Calculated properties

amorphous ternary oxide containing gallium and zinc in a mole ratio of 1 to 2, O atom (neighbours Ga at 1.87 Å (which has 4 O), Ga at 1.95 Å (4 O), Zn at 2.07 Å (4 O), Zn at 2.16 Å (4 O); 2.89 Å from the defect) at an O vacancy (charge +2; the missing O was bonded to 3 Zn; nearest metals Zn at 2.1 Å, Zn at 2.7 Å, Zn at 2.7 Å, Ga at 3.2 Å and Zn at 3.3 Å) / LAK with a full core hole on r²SCAN geometries (remark: such values missed their lab check; a learned potential made the glass; includes a lasting rearrangement of the glass) / shift of the onset of the O K-edge absorption (relative to the same atom without the defect) -0.20 eV / shift of the centroid of the O K-edge absorption (relative to the same atom without the defect) -0.05 eV
low-density a-InGaZnO4 model with ρ = 5.24 g·cm⁻³, O atom (neighbours Ga at 2.05 Å (which has 5 O), In at 2.16 Å (5 O), In at 2.21 Å (4 O), In at 2.23 Å (5 O); 2.44 Å from the defect) at an O vacancy (charge 0; the missing O was bonded to 2 In and 1 Ga; nearest metals In at 2.4 Å, In at 2.5 Å, Ga at 3.1 Å, Ga at 3.4 Å and In at 3.5 Å) / r²SCAN with a full core hole (remark: such values missed their lab check; a learned potential made the glass) / shift of the onset of the O K-edge absorption (relative to the same atom without the defect) -0.22 eV / shift of the centroid of the O K-edge absorption (relative to the same atom without the defect) -0.07 eV
amorphous phase of In-Ga-Zn-O with 3:1:1 cation stoichiometry, O atom (of a hydroxyl; neighbours Ga at 1.99 Å (which has 6 O), In at 2.21 Å (5 O), In at 2.51 Å (6 O); H at 0.982 Å; 0.98 Å from the defect) at interstitial H (charge +1; as a hydroxyl; nearest metals Ga at 2.4 Å, In at 2.6 Å, In at 2.7 Å, Zn at 2.8 Å and In at 3.0 Å) / r²SCAN with half a core hole (remark: such values missed their lab check; a learned potential made the glass) / shift of the onset of the O K-edge absorption (relative to the same atom without the defect) 1.89 eV / shift of the centroid of the O K-edge absorption (relative to the same atom without the defect) 1.28 eV
amorphous phase of In-Ga-Zn-O with 2:1:3 cation stoichiometry, O atom (neighbours Ga at 2.01 Å (which has 4 O), Ga at 2.01 Å (4 O), Zn at 2.06 Å (4 O), Zn at 2.14 Å (4 O); 2.21 Å from the defect) at an O vacancy (charge +2; the missing O was bonded to 1 In, 1 Ga and 2 Zn; nearest metals Zn at 2.1 Å, Zn at 2.2 Å, In at 2.4 Å, Ga at 2.5 Å and In at 3.0 Å) / LAK with a full core hole on r²SCAN geometries (remark: such values missed their lab check; a learned potential made the glass) / shift of the onset of the O K-edge absorption (relative to the same atom without the defect) -0.02 eV / shift of the centroid of the O K-edge absorption (relative to the same atom without the defect) -0.61 eV
amorphous ternary oxide containing indium and gallium in a mole ratio of 1 to 5, O atom (of a hydroxyl; neighbours Ga at 2.02 Å (which has 5 O), Ga at 2.15 Å (5 O), In at 2.32 Å (6 O); H at 0.991 Å; 0.99 Å from the defect) at interstitial H (charge +1; as a hydroxyl; nearest metals Ga at 2.5 Å, Ga at 2.6 Å, In at 2.8 Å, Ga at 2.8 Å and Ga at 2.8 Å) / LAK with a full core hole on r²SCAN geometries (remark: such values missed their lab check; a learned potential made the glass; includes a lasting rearrangement of the glass) / shift of the onset of the O K-edge absorption (relative to the same atom without the defect) 1.74 eV / shift of the centroid of the O K-edge absorption (relative to the same atom without the defect) 0.57 eV
amorphous phase of In-Ga-Zn-O with 5:1:6 cation stoichiometry, O atom (of a hydroxyl; neighbours Zn at 2.05 Å (which has 4 O), In at 2.18 Å (6 O), In at 2.22 Å (5 O); H at 1.020 Å; 1.02 Å from the defect) at interstitial H (charge +1; as a hydroxyl; nearest metals Zn at 2.2 Å, In at 2.5 Å, Zn at 2.5 Å, In at 2.5 Å and In at 2.6 Å) / r²SCAN with half a core hole (remark: such values missed their lab check; a learned potential made the glass) / shift of the onset of the O K-edge absorption (relative to the same atom without the defect) 1.60 eV / shift of the centroid of the O K-edge absorption (relative to the same atom without the defect) 1.34 eV
amorphous ternary oxide containing gallium and zinc in a mole ratio of 5 to 1, O atom (neighbours Ga at 1.85 Å (which has 4 O), Ga at 1.88 Å (3 O), Zn at 2.18 Å (5 O); 2.71 Å from the defect) at an O vacancy (charge 0; the missing O was bonded to 3 Ga; nearest metals Ga at 1.5 Å, Ga at 1.9 Å, Ga at 2.5 Å, Ga at 3.1 Å and Ga at 3.5 Å) / r²SCAN with a full core hole (remark: such values missed their lab check; a learned potential made the glass) / shift of the onset of the O K-edge absorption (relative to the same atom without the defect) -0.64 eV / shift of the centroid of the O K-edge absorption (relative to the same atom without the defect) -0.25 eV
amorphous ternary oxide containing indium and zinc in a mole ratio of 5 to 1, O atom (neighbours Zn at 2.00 Å (which has 5 O), Zn at 2.02 Å (4 O), Zn at 2.16 Å (5 O), In at 2.18 Å (5 O); 2.75 Å from the defect) at an O vacancy (charge 0; the missing O was bonded to 3 In; nearest metals In at 1.8 Å, In at 1.9 Å, In at 2.2 Å, Zn at 3.4 Å and Zn at 3.5 Å) / r²SCAN with half a core hole (remark: such values missed their lab check; a learned potential made the glass; it may ionize in a larger cell; includes a lasting rearrangement of the glass) / shift of the onset of the O K-edge absorption (relative to the same atom without the defect) -0.81 eV / shift of the centroid of the O K-edge absorption (relative to the same atom without the defect) -0.07 eV
amorphous ternary oxide containing indium and gallium in a mole ratio of 1 to 1, O atom (of a hydroxyl; neighbours Ga at 1.98 Å (which has 5 O), In at 2.03 Å (4 O); H at 0.990 Å; 0.99 Å from the defect) at interstitial H (charge +1; as a hydroxyl; nearest metals In at 2.4 Å, Ga at 2.4 Å, Ga at 2.5 Å, In at 2.6 Å and In at 3.8 Å) / r²SCAN with half a core hole (remark: such values missed their lab check; a learned potential made the glass) / shift of the onset of the O K-edge absorption (relative to the same atom without the defect) 1.73 eV / shift of the centroid of the O K-edge absorption (relative to the same atom without the defect) 1.42 eV
amorphous In-Ga-Zn oxide (In:Ga:Zn = 1:2:1), O atom (of a hydroxyl; neighbours Zn at 2.06 Å (which has 4 O), In at 2.20 Å (6 O), In at 2.32 Å (6 O); H at 0.983 Å; 0.98 Å from the defect) at interstitial H (charge +1; as a hydroxyl; nearest metals Zn at 2.4 Å, Ga at 2.4 Å, In at 2.6 Å, In at 2.6 Å and In at 2.7 Å) / r²SCAN with half a core hole (remark: such values missed their lab check; a learned potential made the glass) / shift of the onset of the O K-edge absorption (relative to the same atom without the defect) 2.32 eV / shift of the centroid of the O K-edge absorption (relative to the same atom without the defect) 1.41 eV
amorphous ternary oxide containing gallium and zinc in a mole ratio of 1 to 1, O atom (neighbours Ga at 1.85 Å (which has 3 O), Ga at 1.88 Å (4 O), Zn at 1.92 Å (3 O); 2.8 Å from the defect) at an O vacancy (charge 0; the missing O was bonded to 2 Ga and 2 Zn; nearest metals Zn at 1.7 Å, Ga at 1.8 Å, Ga at 1.8 Å, Zn at 2.6 Å and Zn at 3.1 Å) / r²SCAN with half a core hole (remark: such values missed their lab check; a learned potential made the glass) / shift of the onset of the O K-edge absorption (relative to the same atom without the defect) -0.55 eV / shift of the centroid of the O K-edge absorption (relative to the same atom without the defect) -0.11 eV
amorphous In-Ga-Zn oxide (In:Ga:Zn = 1:3:2), O atom (of a hydroxyl; neighbours Zn at 1.91 Å (which has 4 O), Zn at 2.01 Å (4 O), Zn at 2.09 Å (5 O); H at 0.993 Å; 0.99 Å from the defect) at interstitial H (charge +1; as a hydroxyl; nearest metals Ga at 2.3 Å, Zn at 2.4 Å, Zn at 2.4 Å, Ga at 2.7 Å and Zn at 2.7 Å) / LAK with a full core hole on r²SCAN geometries (remark: such values missed their lab check; a learned potential made the glass) / shift of the onset of the O K-edge absorption (relative to the same atom without the defect) 1.66 eV / shift of the centroid of the O K-edge absorption (relative to the same atom without the defect) 1.01 eV
amorphous phase of In-Ga-Zn-O with 1:4:1 cation stoichiometry, O atom (neighbours Ga at 1.77 Å (which has 4 O), Zn at 1.89 Å (3 O), Zn at 1.97 Å (4 O); 2.94 Å from the defect) at an O vacancy (charge +2; the missing O was bonded to 3 Ga; nearest metals Ga at 2.3 Å, Ga at 2.3 Å, Ga at 2.9 Å, Zn at 3.0 Å and Ga at 3.0 Å) / r²SCAN with a full core hole (remark: such values missed their lab check; a learned potential made the glass; includes a lasting rearrangement of the glass) / shift of the onset of the O K-edge absorption (relative to the same atom without the defect) -0.19 eV / shift of the centroid of the O K-edge absorption (relative to the same atom without the defect) 0.25 eV
amorphous ternary oxide containing indium and gallium in a mole ratio of 1 to 2, O atom (neighbours Ga at 1.80 Å (which has 4 O), Ga at 1.87 Å (5 O), In at 2.19 Å (6 O); 2.49 Å from the defect) at an O vacancy (charge +2; the missing O was bonded to 2 In and 2 Ga; nearest metals In at 2.1 Å, Ga at 2.4 Å, Ga at 2.5 Å, In at 2.5 Å and Ga at 3.6 Å) / r²SCAN with a full core hole (remark: such values missed their lab check; a learned potential made the glass) / shift of the onset of the O K-edge absorption (relative to the same atom without the defect) -0.28 eV / shift of the centroid of the O K-edge absorption (relative to the same atom without the defect) -0.34 eV
amorphous ternary oxide containing gallium and zinc in a mole ratio of 2 to 1, O atom (neighbours Ga at 1.87 Å (which has 4 O), Ga at 1.90 Å (4 O), Ga at 1.91 Å (4 O); 2.51 Å from the defect) at an O vacancy (charge 0; the missing O was bonded to 2 Ga and 1 Zn; nearest metals Ga at 1.6 Å, Zn at 1.8 Å, Ga at 2.3 Å, Ga at 2.5 Å and Zn at 3.4 Å) / LAK with a full core hole on r²SCAN geometries (remark: such values missed their lab check; a learned potential made the glass) / shift of the onset of the O K-edge absorption (relative to the same atom without the defect) 0.30 eV / shift of the centroid of the O K-edge absorption (relative to the same atom without the defect) -0.31 eV
amorphous Ga2O3, O atom (of those within 4 Å) whose 1s level changes most at an O vacancy (charge 0) / r²SCAN with half a core hole (remark: such values missed their lab check; a learned potential made the glass; some sites include a lasting rearrangement of the glass) / shift of the onset of the O K-edge absorption (relative to the same atom without the defect, mean over 33 sites) -0.41 eV / shift of the onset of the O K-edge absorption (relative to the same atom without the defect, lowest of 33 sites) -1.25 eV / shift of the onset of the O K-edge absorption (relative to the same atom without the defect, highest of 33 sites) 0.74 eV / scatter (1σ) of the shift of the onset of the O K-edge absorption (over 33 sites) 0.45 eV / shift of the onset of the O K-edge absorption (relative to the same atom without the defect, mean over the 28 sites where it's bonded to 3 Ga) -0.37 eV
amorphous In-Ga-Zn oxide (In:Ga:Zn = 1:1:4), O atom (of a hydroxyl; neighbours Ga at 1.92 Å (which has 5 O), Zn at 2.00 Å (4 O), In at 2.35 Å (6 O); H at 1.008 Å; 1.01 Å from the defect) at interstitial H (charge +1; as a hydroxyl; nearest metals Zn at 2.4 Å, Ga at 2.4 Å, Zn at 2.6 Å, In at 2.7 Å and Ga at 2.8 Å) / r²SCAN with half a core hole (remark: such values missed their lab check; a learned potential made the glass; includes a lasting rearrangement of the glass) / shift of the onset of the O K-edge absorption (relative to the same atom without the defect) 1.95 eV / shift of the centroid of the O K-edge absorption (relative to the same atom without the defect) 1.24 eV
amorphous phase of In-Ga-Zn-O with 10:1:1 cation stoichiometry, O atom (of a hydroxyl; neighbours In at 2.01 Å (which has 5 O), In at 2.16 Å (6 O), In at 2.49 Å (5 O); H at 1.043 Å; 1.04 Å from the defect) at interstitial H (charge +1; as a hydroxyl; nearest metals In at 2.5 Å, In at 2.6 Å, In at 2.6 Å, In at 2.7 Å and In at 3.2 Å) / LAK with a full core hole on r²SCAN geometries (remark: such values missed their lab check; a learned potential made the glass) / shift of the onset of the O K-edge absorption (relative to the same atom without the defect) 1.85 eV / shift of the centroid of the O K-edge absorption (relative to the same atom without the defect) 1.28 eV
amorphous In-Ga-Zn oxide (In:Ga:Zn = 4:1:1), O atom (of those within 4 Å) whose 1s level changes most at an O vacancy (charge 0) / LAK with a full core hole on r²SCAN geometries (remark: such values missed their lab check; a learned potential made the glass; some sites may ionize in a larger cell; some sites aren't minima in HSE06; some sites include a lasting rearrangement of the glass) / shift of the onset of the O K-edge absorption (relative to the same atom without the defect, mean over the 3 sites where it's bonded to 3 In) -0.14 eV / shift of the onset of the O K-edge absorption (relative to the same atom without the defect, mean over the 3 sites where it's bonded to 3 In and 1 Zn) -0.74 eV / shift of the onset of the O K-edge absorption (relative to the same atom without the defect, mean over the 6 sites where it's bonded to 4 In) -0.38 eV / shift of the centroid of the O K-edge absorption (relative to the same atom without the defect, mean over 25 sites) -0.10 eV / shift of the centroid of the O K-edge absorption (relative to the same atom without the defect, lowest of 25 sites) -0.35 eV / shift of the centroid of the O K-edge absorption (relative to the same atom without the defect, highest of 25 sites) 0.29 eV
amorphous phase of In-Ga-Zn-O with 1:1:2 cation stoichiometry, O atom (of a hydroxyl; neighbours Zn at 1.94 Å (which has 4 O), Zn at 2.14 Å (5 O), Zn at 2.16 Å (4 O); H at 0.967 Å; 0.97 Å from the defect) at interstitial H (charge +1; as a hydroxyl; nearest metals Zn at 2.5 Å, Zn at 2.6 Å, Zn at 2.6 Å, Zn at 2.9 Å and Zn at 3.0 Å) / LAK with a full core hole on r²SCAN geometries (remark: such values missed their lab check; a learned potential made the glass; includes a lasting rearrangement of the glass) / shift of the onset of the O K-edge absorption (relative to the same atom without the defect) 0.94 eV / shift of the centroid of the O K-edge absorption (relative to the same atom without the defect) 1.03 eV
amorphous phase of In-Ga-Zn-O with 3:2:1 cation stoichiometry, O atom (neighbours Ga at 1.90 Å (which has 5 O), Zn at 1.99 Å (5 O), In at 2.10 Å (6 O); 2.47 Å from the defect) at an O vacancy (charge 0; the missing O was bonded to 1 In and 2 Ga; nearest metals Ga at 1.5 Å, Ga at 1.7 Å, In at 2.7 Å, Ga at 3.3 Å and Zn at 3.6 Å) / r²SCAN with a full core hole (remark: such values missed their lab check; a learned potential made the glass) / shift of the onset of the O K-edge absorption (relative to the same atom without the defect) -0.34 eV / shift of the centroid of the O K-edge absorption (relative to the same atom without the defect) -0.41 eV
amorphous In-Zn oxide (In:Zn = 1:2), O atom (of a hydroxyl; neighbours Zn at 1.96 Å (which has 5 O), Zn at 2.02 Å (4 O), Zn at 2.03 Å (4 O); H at 0.968 Å; 0.97 Å from the defect) at interstitial H (charge +1; as a hydroxyl; nearest metals Zn at 2.5 Å, Zn at 2.6 Å, Zn at 2.6 Å, Zn at 2.7 Å and Zn at 2.9 Å) / r²SCAN with a full core hole (remark: such values missed their lab check; a learned potential made the glass) / shift of the onset of the O K-edge absorption (relative to the same atom without the defect) 1.60 eV / shift of the centroid of the O K-edge absorption (relative to the same atom without the defect) 0.75 eV
amorphous ternary oxide containing indium and gallium in a mole ratio of 2 to 1, O atom (of a hydroxyl; neighbours In at 2.13 Å (which has 6 O), In at 2.29 Å (6 O), In at 2.31 Å (5 O); H at 0.989 Å; 0.99 Å from the defect) at interstitial H (charge +1; as a hydroxyl; nearest metals In at 2.3 Å, In at 2.6 Å, In at 2.7 Å, In at 2.7 Å and Ga at 3.0 Å) / LAK with a full core hole on r²SCAN geometries (remark: such values missed their lab check; a learned potential made the glass) / shift of the onset of the O K-edge absorption (relative to the same atom without the defect) 1.63 eV / shift of the centroid of the O K-edge absorption (relative to the same atom without the defect) 0.83 eV
amorphous ternary oxide containing indium and zinc in a mole ratio of 1 to 5, O atom (neighbours Zn at 1.96 Å (which has 4 O), Zn at 1.97 Å (4 O), Zn at 2.08 Å (4 O), Zn at 2.18 Å (3 O); 2.72 Å from the defect) at an O vacancy (charge 0; the missing O was bonded to 4 Zn; nearest metals Zn at 1.4 Å, Zn at 1.7 Å, Zn at 2.1 Å, Zn at 2.5 Å and Zn at 3.6 Å) / r²SCAN with a full core hole (remark: such values missed their lab check; a learned potential made the glass) / shift of the onset of the O K-edge absorption (relative to the same atom without the defect) 0.03 eV / shift of the centroid of the O K-edge absorption (relative to the same atom without the defect) -0.25 eV